Calculated properties

At the B3LYP-D4/C-PCM level, the first intermediate in the aqueous cleavage of the Si-N bond of Si(NH2)2F-NHSiH3 (a cluster model of silicon nitride) by H3PO4 (1 further explicit water, etchant at 1 mol/L, associative path; at this point: adduct) shows a Si-N bond distance (bond to the leaving group) of 1.716 Å, a new Si–O bond length of 1.786 Å and a bond angle between the newly attached and departing groups of 91 degrees.
According to B3LYP-D4/C-PCM, the first transition state in the aqueous cleavage of the Si-N bond of Si(NH2)3-N(SiH3)2 (a cluster model of silicon nitride) by HF with acetic acid (3 further explicit waters, etchant at 1 mol/L, its parts already together, associative path; at this point: Si-F forms) has a Si-N bond distance (bond to the leaving group) of 1.772 Å, an unsigned wavenumber of the imaginary mode of 117 cm^-1, a Si···F distance for the bond being formed of 2.246 Å and a ∠(incoming group···central atom–leaving group) of 174 degrees.
At the B3LYP-D4/C-PCM level, the second reaction intermediate for cleavage of the Si–N bond in Si(OH)₃-NHSiH₃ (silicon nitride cluster model) by OH⁻ in aqueous solution (3 further explicit waters, etchant at 1 mol/L, associative path; at this point: adduct) shows a Si-N bond distance (bond to the leaving group) of 2.089 Å.
According to B3LYP-D4/C-PCM, the third transition state in the aqueous cleavage of the Si-N bond of Si(NH2)3-N(CH3)SiH3 (a cluster model of SiCN) by OH⁻ (3 further explicit waters, etchant at 1 mol/L, associative path; at this point: H transfer) has a Si-N bond distance (bond to the leaving group) of 1.929 Å and an unsigned wavenumber of the imaginary mode of 725 cm^-1.
According to B3LYP-D4/C-PCM, the fourth transition state in the aqueous cleavage of the Si-N bond of Si(NH2)2F-NHSiH3 (a cluster model of silicon nitride) by H3PO4 (3 further explicit waters, etchant at 1 mol/L, associative path; at this point: 3 H transfers) has a Si-N bond distance (bond to the leaving group) of 1.825 Å and an unsigned wavenumber of the imaginary mode of 575 cm^-1.
At the B3LYP-D4/C-PCM level, the second transition state in the aqueous cleavage of the Si-N bond of Si(OH)3-N(CH3)2 (a cluster model of SiCN) by F⁻ (3 further explicit waters, etchant at 1 mol/L, associative path; at this point: Si-N breaks) shows a Si-N bond distance (bond to the leaving group) of 2.396 Å and an unsigned wavenumber of the imaginary mode of 126 cm^-1.
According to B3LYP-D4/C-PCM, the fourth transition state in the aqueous cleavage of the Si-N bond of Si(OH)3-N(SiH3)2 (a cluster model of silicon nitride) by HF with H3PO4 (3 further explicit waters, etchant at 1 mol/L, its parts already together, associative path; at this point: H transfer) has a Si-N bond distance (bond to the leaving group) of 1.879 Å and an unsigned wavenumber of the imaginary mode of 623 cm^-1.
At the B3LYP-D4/C-PCM level, the second intermediate in the aqueous cleavage of the Si-N bond of Si(NH2)2F-NHSiH3 (a cluster model of silicon nitride) by acid hydrolysis with H3O⁺ (6 further explicit waters, etchant at 1 mol/L, associative path; at this point: adduct) shows a Si-N bond distance (bond to the leaving group) of 1.728 Å, a new Si–O bond length of 1.690 Å and a bond angle between the newly attached and departing groups of 119 degrees.
At the B3LYP-D4/C-PCM level, the first intermediate in the aqueous cleavage of the Si-N bond of Si(NH2)F2-NHSiH3 (a cluster model of silicon nitride) by acid hydrolysis with H3O⁺ (3 further explicit waters, etchant at 1 mol/L, associative path; at this point: adduct) shows a Si-N bond distance (bond to the leaving group) of 1.706 Å, a new Si–O bond length of 1.721 Å and a bond angle between the newly attached and departing groups of 123 degrees.
At the B3LYP-D4/C-PCM level, the first intermediate in the aqueous cleavage of the Si-N bond of Si(NH2)3-N(SiH3)2 (a cluster model of silicon nitride) by HF with H3O⁺ (3 further explicit waters, etchant at 1 mol/L, its parts already together, associative path; at this point: adduct) shows a Si-N bond distance (bond to the leaving group) of 1.731 Å, a new Si–O bond length of 1.868 Å and a bond angle between the newly attached and departing groups of 94 degrees.
According to B3LYP-D4/C-PCM, the second transition state in the aqueous cleavage of the Si-N bond of Si(NHSiH3)(OH)2-NHSiH3 (a cluster model of silicon nitride) by F⁻ (3 further explicit waters, etchant at 1 mol/L, associative path; at this point: H transfer) has a Si-N bond distance (bond to the leaving group) of 1.905 Å and an unsigned wavenumber of the imaginary mode of 950 cm^-1.
According to B3LYP-D4/C-PCM, the first transition state in the aqueous cleavage of the Si-N bond of Si(OH)2-NH in the ring Si(OH)2NH(SiH2NH) (a cluster model of silicon nitride) by HF with H3O⁺ (3 further explicit waters, etchant at 1 mol/L, its parts already together, associative path; at this point: Si-F forms and 2 H transfers) has a Si-N bond distance (bond to the leaving group) of 1.907 Å, an unsigned wavenumber of the imaginary mode of 111 cm^-1, a Si···F distance for the bond being formed of 2.338 Å and a ∠(incoming group···central atom–leaving group) of 164 degrees.
According to B3LYP-D4/C-PCM, the first intermediate in the aqueous cleavage of the Si-N bond of Si(NHSiH3)2F-NHSiH3 (a cluster model of silicon nitride) by water (helped by ethylenediamine) (3 further explicit waters, etchant at 1 mol/L, associative path; at this point: adduct) has a Si-N bond distance (bond to the leaving group) of 1.737 Å, a new Si–O bond length of 1.883 Å and a bond angle between the newly attached and departing groups of 90 degrees.
According to B3LYP-D4/C-PCM, the second intermediate in the aqueous cleavage of the Si-N bond of Si(NH2)2F-NHSiH3 (a cluster model of silicon nitride) by H2SO4 (3 further explicit waters, etchant at 1 mol/L, its parts already together, associative path; at this point: adduct) has a Si-N bond distance (bond to the leaving group) of 1.694 Å, a new Si–O bond length of 1.812 Å and a bond angle between the newly attached and departing groups of 92 degrees.
At the B3LYP-D4/C-PCM level, the first intermediate in the aqueous cleavage of the Si-N bond of Si(NH2)3-N(SiH3)2 (a cluster model of silicon nitride) by acid hydrolysis with H3O⁺ (3 further explicit waters, etchant at 1 mol/L, associative path; at this point: adduct) shows a Si-N bond distance (bond to the leaving group) of 1.753 Å, a new Si–O bond length of 1.901 Å and a bond angle between the newly attached and departing groups of 92 degrees.
At the B3LYP-D4/C-PCM level, the sixth intermediate in the aqueous cleavage of the Si-N bond of Si(NH2)3-NHSiH3 (a cluster model of silicon nitride) by H2SO4 (3 further explicit waters, etchant at 1 mol/L, its parts already together, associative path; at this point: adduct) shows a Si-N bond distance (bond to the leaving group) of 1.979 Å.
At the B3LYP-D4/C-PCM level, the fourth intermediate in the aqueous cleavage of the Si-N bond of Si(NH2)3-NHSiF3 (a cluster model of silicon nitride) by acid hydrolysis with H3O⁺ (3 further explicit waters, etchant at 1 mol/L, associative path; at this point: adduct) shows a Si-N bond distance (bond to the leaving group) of 1.809 Å.
At the B3LYP-D4/C-PCM level, the second intermediate in the aqueous cleavage of the Si-N bond of SiF3-NHSiH3 (a cluster model of silicon nitride) by water (3 further explicit waters, in pure water, associative path; at this point: adduct) shows a Si-N bond distance (bond to the leaving group) of 1.737 Å, a new Si–O bond length of 1.693 Å and a bond angle between the newly attached and departing groups of 123 degrees.
According to B3LYP-D4/C-PCM, the fifth transition state in the aqueous cleavage of the Si-N bond of Si(NH2)F2-NH2 (a cluster model of silicon nitride) by water (helped by H3PO4) (3 further explicit waters, etchant at 1 mol/L, associative path; at this point: Si-O breaks) has a Si-N bond distance (bond to the leaving group) of 1.899 Å and an unsigned wavenumber of the imaginary mode of 81 cm^-1.
According to B3LYP-D4/C-PCM, the first intermediate in the aqueous cleavage of the Si-N bond of Si(OSiH3)2(NH2)-NHSiH3 (a cluster model of silicon oxynitride) by acid hydrolysis with H3O⁺ (3 further explicit waters, etchant at 1 mol/L, associative path; at this point: adduct) has a Si-N bond distance (bond to the leaving group) of 1.731 Å.
According to B3LYP-D4/C-PCM, the first intermediate on the Si–N cleavage pathway for HF₂⁻ attack on the SiN_x model cluster Si(NH₂)₃-NHSi(OH)₃ in water (3 further explicit waters, etchant at 1 mol/L, associative path; at this point: adduct) has a Si-N bond distance (bond to the leaving group) of 1.748 Å, a new Si–F bond length of 1.731 Å and a bond angle between the newly attached and departing groups of 91 degrees.
At the B3LYP-D4/C-PCM level, the first intermediate in the aqueous cleavage of the Si-N bond of Si(NH2)2F-NHSiH3 (a cluster model of silicon nitride) by water (4 further explicit waters, in pure water, associative path; at this point: adduct) shows a Si-N bond distance (bond to the leaving group) of 1.733 Å, a new Si–O bond length of 1.961 Å and a bond angle between the newly attached and departing groups of 88 degrees.
At the B3LYP-D4/C-PCM level, the third transition state in the aqueous cleavage of the Si-N bond of SiH3-NHSiH3 (a cluster model of hydrogen-rich nitride or polysilazane) by water (3 further explicit waters, in pure water, associative path; at this point: Si-N breaks and Si-O breaks) (remark: a structure keeps a stray imaginary mode) shows a Si-N bond distance (bond to the leaving group) of 1.911 Å and an unsigned wavenumber of the imaginary mode of 90 cm^-1.
According to B3LYP-D4/C-PCM, the third intermediate in the aqueous cleavage of the Si-N bond of Si(NHSiH3)3-NH2 (a cluster model of silicon nitride) by water (helped by H3PO4) (3 further explicit waters, etchant at 1 mol/L, associative path; at this point: adduct) has a Si-N bond distance (bond to the leaving group) of 1.973 Å.
According to B3LYP-D4/C-PCM, the fourth intermediate in the aqueous cleavage of the Si-N bond of SiF3-NHSiH3 (a cluster model of silicon nitride) by water (helped by NH3) (3 further explicit waters, etchant at 1 mol/L, associative path; at this point: adduct) has a Si-N bond distance (bond to the leaving group) of 2.078 Å, a new Si–O bond length of 1.591 Å and a bond angle between the newly attached and departing groups of 91 degrees.
According to B3LYP-D4/C-PCM, TS3 for Si–N cleavage in Si(NHSiH₃)(NH₂)₂-NHSiH₃ (Si3N4 cluster model) by HF₂⁻ in water (3 further explicit waters, etchant at 1 mol/L, associative path; at this point: H transfer) has a Si-N bond distance (bond to the leaving group) of 1.737 Å and an unsigned wavenumber of the imaginary mode of 829 cm^-1.
According to B3LYP-D4/C-PCM, the fifth transition state in the aqueous cleavage of the Si-N bond of Si(NH2)3-NHSiH3 (a cluster model of silicon nitride) by acetic acid (3 further explicit waters, etchant at 1 mol/L, associative path; at this point: H transfer) has a Si-N bond distance (bond to the leaving group) of 2.015 Å and an unsigned wavenumber of the imaginary mode of 1001 cm^-1.
According to B3LYP-D4/C-PCM, the first intermediate in the aqueous cleavage of the Si-N bond of SiF-NH at a corner of the cage Si4(NH)6, whose other corners bear H (a cluster model of silicon nitride) by F⁻ (3 further explicit waters, etchant at 1 mol/L, associative path; at this point: adduct) has a Si-N bond distance (bond to the leaving group) of 1.858 Å.
According to B3LYP-D4/C-PCM, the first TS along the Si-N cleavage path for attack of H₃PO₄ on the silicon nitride model cluster Si(NH₂)₂F-NH₂ (solvent: water) (3 further explicit waters, etchant at 1 mol/L, associative path; at this point: Si-O forms) has a Si-N bond distance (bond to the leaving group) of 1.836 Å, an unsigned wavenumber of the imaginary mode of 37 cm^-1, a Si···O distance for the bond being formed of 3.056 Å and a ∠(incoming group···central atom–leaving group) of 84 degrees.
According to B3LYP-D4/C-PCM, the third intermediate in the aqueous cleavage of the Si-N bond of Si(NH2)3-NHSiH3 (a cluster model of silicon nitride) by HF (3 further explicit waters, etchant at 1 mol/L, associative path; at this point: adduct) has a Si-N bond distance (bond to the leaving group) of 2.078 Å, a new Si–F bond length of 1.714 Å and a bond angle between the newly attached and departing groups of 179 degrees.
At the B3LYP-D4/C-PCM level, the SiCN cluster model Si(NH₂)₃-NHSi(CH₃)₃ at the first transition state of its H₃PO₄-facilitated Si–N hydrolysis in water (3 further explicit waters, etchant at 1 mol/L, associative path; at this point: Si-O forms) shows a Si-N bond distance (bond to the leaving group) of 1.700 Å, an unsigned wavenumber of the imaginary mode of 92 cm^-1, a Si···O distance for the bond being formed of 2.283 Å and a ∠(incoming group···central atom–leaving group) of 90 degrees.
At the ωB97X-D3(BJ) level, the gas-phase reaction Si(CH3)3(OCH3) + Si(NH2)4 → Si(CH3)3(NHSi(NH2)3) + CH3OH (second reactant: a molecular model of an amino group; surface modeled: silicon nitride) shows a d(Si–N) of the new bond in the first product of 1.74 Å, a Mayer bond index for the Si-N bond formed in the first product of 1.07, a Hirshfeld charge of the reaction-site Si atom in the first product of 0.42 e, a newly formed H–O bond distance in product 2 of 0.96 Å and a H–O Mayer bond order in the second product (new bond) of 0.98.